PET-OMAD-S (machine-learned potential) run on Y4Al3N7 in R3m finished: heat of formation = -1.45 eV per atom
PBE+U run on orthorhombic Bi16Ca3Eu in No. 44 finished: heat of formation = -0.28 eV per atom
r²SCAN run on trigonal Cd3MgS3Te in No. 156 finished: heat of formation = -0.89 eV per atom
SevenNet-l3i5 (machine-learned potential) run on La2InTe in R-3m (remark: doubtful: it relaxed to a cell whose proportions differ from the given one's by over 8%) finished: heat of formation = -0.99 eV per atom
r2SCAN+D3(BJ) run on monoclinic Se10V2Zr3 in No. 12 finished: heat of formation = -1.24 eV per atom
rVV10 run on HfPtSSe3 in Pm finished: heat of formation = -0.81 eV per atom
LDA run on Ba2HfFeO6 in Fm-3m (remark: doubtful: it includes the strain energy of another functional's geometry) finished: heat of formation = -3.14 eV per atom
r2SCAN+SOC run on U2W in I4/mmm (remark: doubtful: it includes the strain energy of another functional's geometry) finished: heat of formation = 0.22 eV per atom
HSE run on monoclinic Ag2InSb in No. 11 (remark: doubtful: it includes the strain energy of another functional's geometry) finished: heat of formation = 0.03 eV per atom
MS0 run on W2GaC in P63/mmc finished: heat of formation = 0.18 eV per atom
LDA run on hexagonal CuNiP2Sr2 in No. 187 (remark: doubtful: it includes the strain energy of another functional's geometry) finished: heat of formation = -0.89 eV per atom
SevenNet-0 (machine-learned potential) run on orthorhombic CoMn5Si6 in No. 71 (remark: not the ground state) finished: heat of formation = -0.32 eV per atom
rev-vdW-DF2 run on trigonal GeP4S7 in No. 164 finished: heat of formation = -0.11 eV per atom
GGA-PBEsol run on rhombohedral CGeSn6 in No. 160 finished: heat of formation = 0.58 eV per atom
GGA-PBEsol run on tetragonal AsErO4 in No. 88 (remark: doubtful: the run may have ended in a false, metastable or unconverged electronic or spin state) finished: heat of formation = -2.30 eV per atom
RPA@r2SCAN run on cubic BF2 in No. 225 finished: heat of formation = -0.01 eV per atom
PET-OMat-S (machine-learned potential) run on orthorhombic CdHgMgS3 in No. 21 finished: heat of formation = -0.73 eV per atom
LDA run on tetragonal Ni4Ta3 in No. 139 (remark: doubtful: it includes the strain energy of another functional's geometry) finished: heat of formation = -0.27 eV per atom
HSE run on orthorhombic CaHfSe3 in No. 38 finished: heat of formation = -1.51 eV per atom
r²SCAN run on cubic Rb3SbTe4 in No. 217 finished: heat of formation = -0.83 eV per atom
HSE run on monoclinic HgPb2S2Se2Sn in No. 6 (remark: doubtful: it includes the strain energy of another functional's geometry) finished: heat of formation = -0.37 eV per atom
SevenNet-l3i5 (machine-learned potential) run on tetragonal BaCuO4P in No. 82 finished: heat of formation = -2.11 eV per atom
LDA run on MgCdGe in F-43m finished: heat of formation = -0.13 eV per atom
PET-OMat-S (machine-learned potential) run on Cs2Lu2Bi2S in I4/mmm finished: heat of formation = -0.98 eV per atom
HSE run on FeCuSe3 in R-3 (remark: doubtful: it includes the strain energy of another functional's geometry) finished: heat of formation = -0.01 eV per atom
GGA-PBEsol run on rhombohedral O3SiZn in No. 155 finished: heat of formation = -2.18 eV per atom; vs experimental value: O3SiZn (orthorhombic, Pbca): formation enthalpy = -1232 kJ/mol
PBEsol+D3 run on orthorhombic AgAuCl5Cs2F in No. 42 finished: heat of formation = -1.40 eV per atom
r²SCAN run on orthorhombic As5B2Ga2In in No. 44 finished: heat of formation = -0.13 eV per atom
SOGGA run on tetragonal O6TaTiY in No. 102 finished: heat of formation = -3.14 eV per atom
HSE run on rhombohedral Cs3H3MoO3 in No. 146 finished: heat of formation = -1.16 eV per atom
GGA-PBEsol run on orthorhombic BiCuO2 in No. 71 finished: heat of formation = -0.91 eV per atom
PET-OMat-S (machine-learned potential) run on cubic CdNi7 in No. 225 finished: heat of formation = 0.11 eV per atom